DFT results

DFT (r2SCAN) run on Zr3Zn2In (P4/mmm) finished: mean Bader atomic volume of zirconium = 17.3 Å³, mean Bader atomic volume of zinc = 19.9 Å³, mean Bader atomic volume of indium = 25.1 Å³
DFT (r2SCAN) run on tetragonal ordered Cs0.75Na0.25O2 (I-42m) finished: NN O–O separation = 1.33 angstrom, nearest-neighbour Na–O distance = 2.30 angstrom, nearest-neighbour Cs–O distance = 3.04 angstrom
hybrid DFT (HSE06) run on monoclinic Zr2MnTl2Se6 (C2/m) finished: calculated Eg = 1.26 eV
r2SCAN+rVV10 run on triclinic C22H32N8O10PtS4 (P-1) finished: mean Bader atomic volume of nitrogen = 11.8 Å³, mean Bader atomic volume of hydrogen = 4.5 Å³, mean Bader atomic volume of platinum = 22.9 Å³, mean Bader atomic volume of carbon = 8.9 Å³, mean Bader atomic volume of oxygen = 17.6 Å³, mean Bader atomic volume of sulfur = 24.6 Å³
DFT (r2SCAN) run on hexagonal WNa6P4 (P6_3mc) finished: elastic tensor component C11 = 56.2 GPa, elastic tensor component C12 = 23.3 GPa, elastic tensor component C13 = 19.9 GPa, elastic tensor component C33 = 50.1 GPa, elastic tensor component C44 = 17.2 GPa
r2SCAN+U+rVV10 run on vivianite (Fe3(PO4)2·8H2O) finished: B/G ratio = 1.83, longitudinal elastic wave velocity (vl) = 5.57 km s⁻¹, speed of sound (transverse waves) = 3.13 km s⁻¹, average sound velocity = 3.49 km s⁻¹, Debye characteristic temperature = 518 K, minimum lattice thermal conductivity = 1.6 W m-1 K-1
r2SCAN+rVV10 run on orthorhombic InMgLaSe3 (Cmcm) finished: energy spacing of the two uppermost valence bands = 0.45 eV
r2SCAN+rVV10 run on orthorhombic BiLaSe3 (Pnma) finished: n-type DOS effective mass = 1.8 m₀, effective conduction band density of states (300 K) = 5.9e+19 cm^-3, energy difference between the first and second conduction bands = 0.00 eV, effective mass of a hole (m*h) = 0.76 m₀, density of states effective mass of holes = 1.5 m₀, hole effective density of states (Nv) at 300 K = 4.7e+19 cm^-3
r2SCAN+rVV10 run on monoclinic PaAcNa2Se4 (P2/m) finished: ħω_p = 0.74 eV, root-mean-square Fermi velocity = 1.58 ×10⁵ m/s, figure of merit ρ0λ = 157 ×10⁻¹⁶ Ω m², smallest principal plasma frequency = 0.41 eV, largest principal plasma frequency = 0.88 eV, ρ0λ along the best axis = 106 ×10⁻¹⁶ Ω m²
DFT (r2SCAN) run on tetragonal Pt9Mg2Sb (P4/mmm), 121Sb Mössbauer spectrum finished: Sb isomer shift δ (vs. InSb) = -0.10 mm/s, Sb quadrupole coupling constant = -2.68 mm/s, electric field gradient Vzz at Sb = 6.11 ×10²¹ V/m², asymmetry parameter of the electric field gradient at Sb = 0.00
DFT (r2SCAN) run on orthorhombic Y3Si4 (Cmcm) finished: mean interband ε″ (800–2500 nm) = 28
r2SCAN+rVV10 run on monoclinic HgKBr2Cl (P2_1/m) finished: volume per atom = 31.5 Å³/atom